Calculated properties

[DD-r2SCANH] defect chalcopyrite cadmium indium telluride, at 4 gigapascals: computed E_g (direct) = 1.852 eV [experiment: CdIn2Te4 (I-4) at ambient pressure: smallest direct gap 1.25 eV (293 K, unpolarized, optical absorption)]
[vdW-DF-cx] ZrAgGa (F4̄3m) (remark: doubtful: the gap is so narrow that the bands may be crossed or inverted): computed energy band gap = 0.02 eV
[r2SCAN meta-GGA] thorium nitride fluoride (ThNF) (R3̄m), ε_biax = +2.25% in the (0001) plane, all other strains zero: lowest zone-center optical phonon frequency (negative if imaginary) = 93.39 cm-1
[r2SCAN+D3(BJ)] dialuminum trisulfide (Al₂S₃) (Cc) (remark: doubtful: it includes the strain energy of another functional's geometry): formation energy per atom = -1.31 eV per atom [experiment: Al2S3 (P61): formation enthalpy -172.9 kcal/mol (298 K, combustion microbomb calorimetry)]
[r2SCAN meta-GGA] CdSc₂Se₄ (P4̄2m): volumetric mass density = 4.122 g/cm3, mean nearest-neighbour (NN) spacing = 2.587 Å, a = 5.937 Å, lattice parameter c = 5.922 Å, average Sc-site bond length (4 nearest neighbors) = 2.574 Å
[r2SCAN meta-GGA] Y₃Ru₂Ga (P4/mmm): density of states N(E) averaged over approximately E_F ± 0.2 eV = 0.483 states/eV per atom, isotropically averaged Drude plasma energy = 5.282 eV, in-plane Drude plasma frequency = 5.741 eV, intraband plasma frequency ω_p (E ∥ c) = 4.217 eV, product of resistivity and electron mean free path, averaged over directions = 11.91 10⁻¹⁶ Ω m², product of resistivity and electron mean free path in the ab plane = 10.06 10⁻¹⁶ Ω m²
[DFT (PBEsol)] BaAuIn₅ (P4/mmm): formation energy per atom = -0.30 eV per atom
[MACE-MPA-0 (machine-learned potential)] K₂AcLaS₄ (P2/m): bulk modulus K = 33 GPa
[HSE06 hybrid DFT] LiRhSe₂ (P3̄m1) (remark: doubtful): m_e* = 0.49 m_0
[DFT (PBEsol)] zinc-blende gallium mononitride (F4̄3m), uniaxial strain ε = +0.75% along [111]: E(ε) − E(0) = 0.685 meV/atom, uniaxial stress (tension positive) = 2.667 GPa
[r2SCAN+D3(BJ)+SOC] BaCaCu₂Ga₂ (P3̄m1): computed energy band gap = 0.00 eV
[HSE06 hybrid DFT] Nb₇Au (P4/mmm): average volume per atom = 17.7 Å3/atom